Calculated properties

Ti5Ge4 (space group Pnma) by r2SCAN -> shear modulus 86.3 GPa, elastic modulus 214 GPa, Poisson's ratio ν 0.24, mass density 6.12 g/cc, bulk modulus of elasticity 138 GPa, AU 0.08
Cs3Ag2Cl2F5 (space group I4/mmm) by r2SCAN -> nearest-neighbour bond length d(Ag–F) 2.13 Å, nearest-neighbour bond length d(Ag–Cl) 2.46 Å, nearest-neighbour bond length d(Cs–F) 3.06 Å
SrTeO3·H2O (space group P2_1/c) by r2SCAN+rVV10 shifted to the HSE06 gap -> refractive index n along [100] at λ = 589 nm 1.76, index of refraction along b at a wavelength of 589 nm 1.82, refractive index along c* at a wavelength of 589 nm 1.88
CuTe2 (space group Pnnm) by r2SCAN+rVV10 -> copper electric field gradient (Vzz) -0.89 ×10²¹ V/m², ηQ(Cu) 0.27, Cu quadrupolar coupling constant CQ (absolute value) 4.74 MHz, highest-frequency Cu NQR line 2.40 MHz, tellurium electric field gradient (Vzz) 45.5 ×10²¹ V/m², ηQ(Te) 0.25
SrLa2PtO6 (space group P2_1/c) by r2SCAN -> strontium electric field gradient (Vzz) -4.34 ×10²¹ V/m², ηQ(Sr) 0.26, Sr quadrupolar coupling constant CQ (absolute value) 32.0 MHz, highest-frequency Sr NQR line 5.30 MHz, lanthanum electric field gradient (Vzz) -15.5 ×10²¹ V/m², ηQ(La) 0.54
Sc5Al2Te2 (space group Cmce) by r2SCAN -> formation enthalpy -0.8 eV/atom
CaScPdPt (space group F-43m) by r2SCAN -> density of states at the Fermi level with spin-orbit coupling 0.54 per eV per atom
Ca3Zn4Si2 (space group C2/m) by r2SCAN -> 11 component of the elastic stiffness tensor in Voigt notation 98.3 GPa, 12 component of the elastic stiffness tensor in Voigt notation 34.6 GPa, 13 component of the elastic stiffness tensor in Voigt notation 26.3 GPa, 22 component of the elastic stiffness tensor in Voigt notation 145 GPa, 23 component of the elastic stiffness tensor in Voigt notation 31.1 GPa, 33 component of the elastic stiffness tensor in Voigt notation 110 GPa
La2AgZn4Si3 (space group P-4m2) by r2SCAN -> unscreened free-electron (Drude) plasma energy 2.89 eV, minimum unscreened plasma energy over polarizations 1.55 eV, lowest bulk plasmon energy 13.76 eV, absorptance averaged over the solar spectrum in the opaque limit 44 %, daylight transmittance of a 10 nm film 18 %, width of the energy range where the principal components of Re ε differ in sign 0.00 eV
Sr2InGeTe5 (space group Cmc2_1) by r2SCAN+rVV10 -> mean atomic volume 33 Å^3/atom
Cs3Nb2AsSe11 (space group Cc) by r2SCAN+rVV10 -> formation enthalpy -0.9 eV/atom
Zr5Sn2Si2 (space group Cmce) by r2SCAN -> optical reflectivity R at 450 nm 44 %, optical reflectivity R at 550 nm 46 %, optical reflectivity R at 633 nm 46 %, optical reflectivity R at 650 nm 47 %
Hf4Fe3Cu (space group P4/mmm) by r2SCAN -> colour parameter L* 74, CIE a* -1, CIELAB b* 1, CIELAB chroma C* 2
C28H24CoN4O10 (space group P-1) by r2SCAN+rVV10 -> K0 21 GPa
C6H12N2S4 (space group C2/m) by r2SCAN+rVV10 -> electron effective mass at 19° from the normal to the bc plane 0.60 m0, effective mass of electrons at an angle of 19° to the crystallographic c axis 0.92 m0, electron effective mass along the b axis 2.1 m0
InTi4Se8 (space group F-43m) by r2SCAN -> nearest-neighbour bond length d(Ti–Se) 2.51 Å, nearest-neighbour bond length d(In–Se) 2.57 Å
WPt12In3 (space group P4/mmm) by r2SCAN (remark: metallic, and in good metals electrons carry most of the heat) -> B/G 2.90, speed of sound (longitudinal) 4.24 km/s, shear wave velocity 2.06 km/s, vm 2.32 km/s, Debye temp. 274 K, minimum lattice thermal conductivity 0.73 W/mK
ScCuZn2 (space group F-43m) by r2SCAN -> real part of the dielectric constant at a wavelength of 633 nm -7.1, Im(ε) at 633 nm 15
Mg2Ga2Al3 (space group Cmmm) by r2SCAN -> width of the energy range where the principal components of Re ε differ in sign 0.00 eV, average interband ε₂ between 800 and 2500 nm 76
MoOSeCl7 (space group P-1) by r2SCAN+U+rVV10 -> Cl 3p orbital occupancy per atom 5.2, barycentre of the filled part of the Cl 3p band referenced to the valence band edge Ev -2.26 eV
ThCd3 (space group P6_3/mmc) by r2SCAN -> colour parameter L* 83, CIE a* -4, CIELAB b* 14, CIELAB chroma C* 14
InZr2S4 (space group P2/m) by r2SCAN+rVV10 -> ε2^inter(0.5 eV) 3.5, ε2^inter(0.75 eV) 0.71, ε2^inter(1 eV) 0.60, ε2^inter(1.25 eV) 1.3, ε2^inter(1.5 eV) 2.6, ε2^inter(2 eV) 3.4
Ti2IBr3 (space group Pmn2_1) by r2SCAN+U+rVV10 -> abs(m_spin) on Ti (SOC) 1.62 μB
YScGa6 (space group P-6m2) by r2SCAN -> formation enthalpy -0.5 eV/atom
SrAg2AlSe4 (space group I222) by r2SCAN+rVV10 -> silver 4d density of states at the Fermi energy per eV per silver atom 0.28, strontium 4d density of states at the Fermi energy per eV per strontium atom 0.049, aluminum 3p density of states at the Fermi energy per eV per aluminum atom 0.040, selenium 4p density of states at the Fermi energy per eV per selenium atom 0.47
Rb7DyFe6O2(PO4)8 (space group P-1) by r2SCAN+U -> net magnetic moment excluding 4f moments 10.00 μB per formula unit, magnetization excluding 4f moments 0.14 T
Cu3Ir4O12 (space group Im-3) by r2SCAN+U -> formation enthalpy -0.9 eV/atom
KV2Br8 (space group C2/m) by r2SCAN+U+rVV10 -> vanadium 3d density of states at the Fermi energy per eV per vanadium atom 1.57, bromine 4p density of states at the Fermi energy per eV per bromine atom 0.28
MnW3(PO4)6 (space group R3) by r2SCAN+U -> effective density of states at the valence band edge at 300 K 1.2e+21 cm^-3, VB1–VB2 splitting in the spin channel of the VBM 0.00 eV, magnitude of the VBM offset between spin channels 2.12 eV
Ra2MgPaO6 (space group Fm-3m) by r2SCAN -> Curie temp. 139 K, T_ord (mean field) 183 K, Curie-Weiss temperature θCW 183 K, magnon bandwidth 787 meV
Sr4OCl6 (space group P6_3mc) by r2SCAN+rVV10 -> average volume of strontium atoms by Bader partitioning 18.1 Å3, average volume of oxygen atoms by Bader partitioning 16.2 Å3, average volume of chlorine atoms by Bader partitioning 30.9 Å3
Li2Ni3GaO8 (space group C2/m) by r2SCAN+U shifted to the HSE06 gap -> n∞ 2.45, high-frequency relative permittivity 6.02, refractive index at 589 nm 2.70, Δn(λ → ∞) 0.202, birefringence at 589 nm 0.245, photon energy at which the direct absorption coefficient reaches 1 μm⁻¹ 2.33 eV